Computed values

We ran r2SCAN on RbMo₃O₈ [P3̄m1, #164] and found that its calculated E_gap is 0.96 eV.